the reaction MoO2Cl2* + SiCl3* → MoO2Cl* + SiCl4* on Si-terminated tetragonal MoSi2(112) / r²SCAN+rVV10//rev-vdW-DF2 (remark: this method puts whole depositions too far uphill; the surface itself rearranges) / reaction energy relative to isolated adsorbed species, without coadsorbate interactions: 0.26 eV
monoclinic (P21/c) Hf0.5Zr0.5O2 with Ta on 6.25% of the cation sites and N on 3.12% of the anion sites, stress-free, one quasi-random Hf15Zr15Ta2O62N2 cell / HSE (remark: not checked against measurements) / ⟨ε_∞⟩: 4.53
a-InZnO (In:Zn = 1:1), O atom (bonded to 2 In and 2 Zn; 2.84 Å from the defect) at an O vacancy holding one H (charge +1; as H on metal; the missing O was bonded to 1 In and 3 Zn; nearest metals Zn at 1.9 Å, In at 1.9 Å, Zn at 2.1 Å, Zn at 2.6 Å and Zn at 3.3 Å) / r²SCAN (remark: not checked against measurements; a learned potential made the glass; without the cell's charged background, about 0.2 eV higher per unit of positive charge; with the core hole its sign may differ) / initial-state contribution to the O 1s binding energy shift from the average over O atoms in the defect-free film: -0.04 eV / defect-induced initial-state shift in the O 1s binding energy of the same atom: 0.03 eV
monoclinic (P21/c) Hf0.5Zr0.5O2 with Ca on 6.25% of the cation sites and W on 6.25% of the cation sites, stress-free, one quasi-random Hf14Zr14Ca2W2O64 cell / HSE06 on r²SCAN+rVV10 geometries (remark: not checked against measurements) / relative energy (polar Pca2_1 phase = 0): -52.4 meV per formula unit
reaction Ti(CH3CH(CH3)O)2* + H* → Ti(CH3CH(CH3)O)* + CH3CH(CH3)OH* on Si-terminated C49-TiSi2(021) (axes a < c < b) / rev-vdW-DF2 (remark: this method missed its lab check; the surface itself rearranges; only an estimate, as no saddle converged) / ΔE‡ from the separately adsorbed reactants: 1.60 eV
gaseous Al(CH3O)I2, 10 Pa in 100 Pa of N2 / unimolecular rate theory on PBE0-D3(BJ) (remark: the same calculation in ωB97M-V missed its lab check on main-group rates) / base-10 logarithm of the total one-step unimolecular dissociation rate in s⁻¹ at 100 °C: -13.4 / base-10 logarithm of the total one-step unimolecular dissociation rate in s⁻¹ at 200 °C: -7.5 / base-10 logarithm of the total one-step unimolecular dissociation rate in s⁻¹ at 300 °C: -3.9 / base-10 logarithm of the total one-step unimolecular dissociation rate in s⁻¹ at 400 °C: -1.4 / temperature at which the total single-step unimolecular decomposition rate constant reaches 0.01 s⁻¹: 370 °C
single Ga atom on freestanding 1H-phase WS2 monolayer with two S vacancies on opposite faces at nearest sites, where it lands, in a periodic sheet of 79 atoms / HSE06+rVV10 on r²SCAN+rVV10 geometries / absolute HOMO level on the vacuum scale, atom side: -5.26 eV / lowest unoccupied level relative to vacuum on the atom side: -4.38 eV
the gas-phase dissociative ionization e⁻ + SbH2Et → SbHEt⁺ + H + 2 e⁻ / PBE0-D3(BJ)//ωB97X-D3(BJ) (remark: not checked against measurements) / thermochemical threshold at 0 K: 10.43 eV
amorphous HfO2 at zero adsorbate coverage, ligand transfer O* + SiF4 → O-SiF3* + F*, which hands F to a top Hf atom (originally bonded to 5 O), 1.19 nm² cell / rev-vdW-DF2//r²SCAN+rVV10 (remark: not checked against measurements; one patch of a glass that a learned potential made) / reaction energy from the separated reactants to the product: -2.21 eV / best-site reaction energy, ΔE_r, with the separated reactants as the zero of energy: -2.56 eV
L12 Ga3Sc, r2SCAN structure / LAK + Boltzmann transport with a constant mean free path (remark: not checked against measurements) / orbital MR (B ⊥ I, Bλ = 100 T nm, three-axis average): 1.2 % / orbital MR (B ⊥ I, Bλ = 1000 T nm, three-axis average): 31 % / orbital Δρ/ρ (B ∥ I, three-axis average, Bℓ = 100 T nm): 0.84 % / orbital Δρ/ρ (B ∥ I, three-axis average, Bℓ = 1000 T nm): 15 %
Sc,H-codoped monoclinic HfO2 (P21/c) with Sc on 3.12% of cation sites and H on 1.56% of anion sites, stress-free, one quasi-random Hf31ScO63H cell / HSE (remark: not checked against measurements) / ⟨ε_∞⟩: 4.27
AlB2-type ScB2 (P6/mmm), r2SCAN structure / HSE06 + Boltzmann transport with a constant mean free path (remark: not checked against measurements) / orbital MR (B ⊥ I, Bλ = 100 T nm, three-axis average): 0.31 % / orbital MR (B ⊥ I, Bλ = 1000 T nm, three-axis average): 15 % / orbital Δρ/ρ (B ∥ I, three-axis average, Bℓ = 100 T nm): 0.089 % / orbital Δρ/ρ (B ∥ I, three-axis average, Bℓ = 1000 T nm): 5.9 %
amorphous SiO2 with 4.1 OH per nm², reaction O-H* + SiH(NMe2)3 → O-SiH(NMe2)2* + HNMe2 (SiH(NMe2)3 = tris(dimethylamino)silane) at a full inhibitor layer of (dimethylamino)trimethylsilane (bound by SiMe3(NMe2) + H* → SiC3H9* + C2H7N; 2.8 per nm²), less one molecule per cell,, 1.45 nm² cell, gas at 10 Pa / transition-state theory on ωB97M-V//r²SCAN+rVV10 (remark: not checked against measurements; a higher saddle may lie on the way; an unconfirmed saddle; one patch of a glass that a learned potential made; the by-product is still bonded; the slab has a lower form; with estimated vibrations) / log10 of net reaction events per site per second at 150 °C, disregarding competing reactions: -5.6 / log10 of net reaction events per site per second at 250 °C, disregarding competing reactions: -5.1 / log10 of net reaction events per site per second at 350 °C, disregarding competing reactions: -4.8
a-InGaZnO4 at a low density of 4.75 g/cm³, Zn atom (with a share of the trapped electrons; neighbours O at 1.83 and 1.87 Å; nearest metal In at 2.59 Å; 2.25 Å from the defect) at an O vacancy (charge 0; the missing O was bonded to 2 In and 1 Zn; nearest metals In at 1.8 Å, Zn at 2.2 Å, In at 2.5 Å, Ga at 3.3 Å and In at 3.6 Å) / r²SCAN (remark: such values missed their lab check; a learned potential made the glass; includes a lasting rearrangement of the glass; the sign means little, as η is near 1) / C_Q(⁶⁷Zn): 43.8 MHz / electric field gradient asymmetry parameter: 0.92
TiN (100), bare, reaction Mo(PhEt)2 → C16H19Mo* + H* (by C-H scission, on the surface's metal atoms; Mo(PhEt)2 = bis(ethylbenzene)molybdenum) at a full inhibitor layer of aniline (bound by aniline → C6H6N* + ½ H2; 4.5 per nm²), less one molecule per cell,, 1.78 nm² cell, gas at 10 Pa / transition-state theory on optB88-vdW//r²SCAN+rVV10 (remark: not checked against measurements; other bonds change too; with estimated vibrations) / Arrhenius activation energy of the reaction from the adsorbed state at 250 °C: 1.62 eV / log10 of the first-order rate constant for reaction of the adsorbed species, in s⁻¹, at 250 °C: -2.8 / log10 k_r (reverse reaction, k_r in s⁻¹) at 250 °C: 11.0
an O vacancy in amorphous In-Ga oxide (In:Ga = 3:1), 180-atom sample no. 6 / HSE06 (relaxed in HSE06) + transition-state theory with r²SCAN prefactors (remark: a learned potential made the glass; not checked against measurements; corrected for the glass's own relaxation) / log D (base 10, D in cm²/s) at 300 °C with E_F pinned at the CBM and trapping in the 0 charge state: -11.8
the aqueous oxidation of the Si-Si bond of Si(SiH3)2(OH)-SiH3 (a cluster model of silicon) by peracetic acid, 3 further explicit waters, etchant at 1 mol/L, an alternative to the lowest path found, one-step oxidation / ωB97M-V/C-PCM//B3LYP-D4 (remark: this method missed its lab check) / activation free energy at 25 °C (largest rise from the reactants or any earlier minimum): 109.3 kJ/mol
the gas-phase dissociative ionization e⁻ + WFCl5 → WFCl4⁺ + Cl + 2 e⁻ / PBE0-D3(BJ)//ωB97X-D3(BJ) (remark: not checked against measurements) / thermochemical threshold at 0 K: 10.87 eV
gaseous ReOCl, name: chlorooxorhenium / B2GP-PLYP-D3(BJ)//ωB97X-D3(BJ) (remark: not checked against measurements) / ionization energy without geometry relaxation: 9.12 eV / adiabatic ionization energy: 9.06 eV / EA_ad: 2.14 eV / anion vertical detachment energy: 2.31 eV
SiO2 on Si(111) (model 2), Si atom (bonded to 4 Si at 2.35 to 2.37 Å; 1.7 Å into the Si from the interface) in a stack / r²SCAN ΔSCF on HSE06 geometries (remark: atoms' shifts narrowly missed their lab check; one small model of the interface; the frozen core made Si's shifts 12% too large in test molecules) / Si 2p core-level shift with respect to the mean binding energy in the silicon interior: -0.17 eV
N4Si3 (P63/m), β-Si3N4-type structure, in compression along [10-10], other stresses relaxed / r²SCAN (remark: on a k-mesh that may miss the band edges) / calculated E_g under 0% compression: 4.99 eV / calculated E_g under 0.8% compression: 4.95 eV / calculated E_g under 2% compression: 4.88 eV / calculated E_g under 4% compression: 4.75 eV / calculated E_g under 6% compression: 4.59 eV / calculated E_g under 8% compression: 4.28 eV
PtSc2 (Pnma), r2SCAN structure, axes b < a < c / LAK + Boltzmann transport with a constant mean free path (remark: not checked against measurements) / orbital MR (B ⊥ I, Bλ = 100 T nm, three-axis average): 3.1 % / orbital MR (B ⊥ I, Bλ = 1000 T nm, three-axis average): 70 % / orbital Δρ/ρ (B ∥ I, three-axis average, Bℓ = 100 T nm): 1.3 % / orbital Δρ/ρ (B ∥ I, three-axis average, Bℓ = 1000 T nm): 20 %
clean Mo(110) surface, surface Mo atom (bonded to 10 Mo, and to F of the adsorbate; level with the adsorbate-free surface's top heavy atom; one of 6 alike) beside reacted XeF2 (split into Xe (on Mo) and 2 × F (on Mo)), coverage 0.89 per nm² / PBEsol ΔSCF on r²SCAN+rVV10 geometries (remark: its lab check passed, but had no case like this; other products may be lower) / Mo 3d5/2 core-level binding energy (CLBE, Fermi-level reference, aligned to one measured peak): 227.78 eV / ΔBE(Mo 3d5/2) vs. the substrate peak: -0.11 eV
CCHC(CHC)CHC(ads) → CCHCCHC(ads) + CHC(ads) on Ni(111) / r²SCAN+rVV10//rev-vdW-DF2 (remark: the same calculation in rev-vdW-DF2 missed its lab check) / reaction barrier measured from the adsorbed reactant: 1.18 eV